{"formula": "Sn6SiS4O4", "sg": "F-43m", "xc": "rVV10", "remark": "doubtful: the cell and its end members may not have kept one structure", "excess enthalpy over a mechanical mixture of F-43m Sn6SiO8 and F-43m Sn6SiS8 [meV per atom]": 43.41}